Simulation summary

wurtzite AlN in P63mc, Ru on Al's site, charge -2, spin 3/2, about C3v symmetry, nucleus: Al with 4 N at 1.81 to 1.92 Å, 3.1 Å from the atom with the most spin, mean of 6 alike by r2SCAN on HSE06 geometries -> quadrupole coupling constant CQ(²⁷Al) -6.97 MHz, integrated spin magnetization in the atom's Voronoi volume 0.022 electrons
GaP (F-43m) with Be on 3.12% of the Ga sites (7.7×10²⁰ cm⁻³), periodic array of neutral dopants, at the undoped r2SCAN lattice, no spin-orbit coupling by LAK on r2SCAN geometries (remark: the same calculation in HSE06 missed its lab check) -> computed band gap change of the undoped host at the same hole concentration in a jellium background 0.021 eV, m*_opt (undoped host + jellium, same hole concentration) 0.489 m₀, ħω_p (unscreened, undoped host with jellium background, equal hole density) 1.48 eV
HI adsorbed on Al-terminated θ-CuAl2(001) precovered with 19.2 H per nm², 1.46 nm² cell by r2SCAN+rVV10//rev-vdW-DF2 (remark: the same calculation in rev-vdW-DF2 missed its lab check on clean surfaces; the surface itself rearranges) -> binding energy to the surface (negative if bound) -0.25 eV
ZrO2 (polar orthorhombic, No. 29) doped with Ca and Nb on 6.25% and 12.5% of the cation sites respectively, zero stress, one Zr26Nb4Ca2O64 SQS supercell, coherent switching path through the t-phase by r2SCAN+rVV10 -> mean anion displacement relative to the cations 0.558 Å, path-averaged effective charge of an anion -1.98 e
single W impurity atom in a borosilicate glass of composition four B to 15 Si, charge state 0, averaged over the lowest-energy site in each cell by r²SCAN (remark: not checked against measurements; the glass is a bond-switching model) -> dissolution energy relative to bulk W 5.37 eV, E_sol (ref. free W atom) -2.55 eV
CH2CH2OH* on p-cymene-precovered Ru(0001) (0.6 cymene/nm²), 1.59 nm² cell, cymene: p-cymene by rev-vdW-DF2 (remark: this method missed its lab check on clean surfaces; the clean surface's cell may differ in width) -> E_ads − E_ads(clean surface), positive if weaker 0.18 eV
nickel in Fm-3m, open [11-2] step on the (111) surface, 10-fold coordinated Ni atom (neighbors within 2.94 Å) on the stepped (354) surface with 9.8 Å wide terraces and unreconstructed single-layer steps by GGA-PBEsol -> displacement Δz from the ideal bulk site along the outward normal of the vicinal surface 0.04 Å, average change from bulk in the lengths of bonds to neighboring atoms -0.1 %, centroid of the occupied d-projected DOS with respect to EF -1.90 eV, magnetic moment on the atom 0.66 μB
monoclinic hafnia, Al–S complex (Al_{Hf}–S_{O}), most stable configuration of each charge state by DD-r2SCAN (remark: not checked against measurements) -> minimum principal component of the elastic dipole tensor, charge state -1, Fermi level at the valence band maximum (positive for expansion) 6.2 eV, elastic dipole tensor, middle principal component, q = -1, EF at VBM, positive if the defect expands the lattice 14.3 eV, highest principal component of the elastic dipole tensor, P_max (charge state -1, Fermi level at the valence band maximum, positive for expansion of the host) 21.2 eV
Al2O3 in its bulk form in R-3c, etch reaction 1/2 Al2O3(s) + 3 HCl(g) + DME(g) → AlCl3(DME)(g) + 1.5 H2O(g) (DME = 1,2-dimethoxyethane) by HSE06-D3(BJ)//r2SCAN+rVV10 (remark: only r2SCAN+rVV10 has a lab check's verdict) -> overall reaction energy, normalized per atom removed 0.17 eV
amorphous 2:1:2 indium-gallium-zinc oxide, Zn atom (bonded to 4 O at 1.87 to 2.00 Å), pristine, quenched model 7 by LAK on r2SCAN geometries (remark: such values missed their lab check; a learned potential made the glass; the sign means little, as η is near 1) -> ⁶⁷Zn NQCC (C_Q) 19.2 MHz
(100)-oriented Si0.5Ge0.5 with a 2×1 surface whose dimer atoms each carry one H, etch step (*Ge)(*Si)(*SiH)GeH + H2O(g) → (*Si)(*SiH)GeH(OH) + *GeH (H2O breaking the Ge-Ge back bond), reactive Ge (initial bond lengths to H, Si, Si, Ge of 1.54, 2.40, 2.46, 2.44 Å), scission of the 2.44 Å bond, 1.22 nm² supercell by transition-state theory on rev-vdW-DF2//r2SCAN+rVV10 (remark: r2SCAN+rVV10 missed its lab check on barriers; one random arrangement of the alloy) -> base-10 logarithm of the reaction rate in s⁻¹ per unoccupied site, starting from the gaseous reactant at 1 Torr and 25 °C -21.3, base-10 logarithm of the reaction rate in s⁻¹ per unoccupied site, starting from the gaseous reactant at 1 Torr and 250 °C -11.2, base-10 logarithm of the reaction rate in s⁻¹ per unoccupied site, starting from the gaseous reactant at 1 Torr and 600 °C -5.6, common logarithm of the rate coefficient in s⁻¹ for crossing the barrier from the adsorbed state at 25 °C -15.2, common logarithm of the rate coefficient in s⁻¹ for crossing the barrier from the adsorbed state at 250 °C -3.9
non-crystalline ZrSiO4, reaction Zr-O + NH3 → Zr-NH2 + H-O of one molecule with one Zr-O bond, minimum from a search over such bonds by rev-vdW-DF2 on r2SCAN+rVV10 geometries (remark: barely checked against measurements; a learned potential made the glass; probably about 0.2 eV too low, to judge by coupled cluster on molecules; the search is unsure in glasses with a metal; the attacked bond doesn't fully break) -> TS energy (relative to the isolated molecule and bare glass) 0.24 eV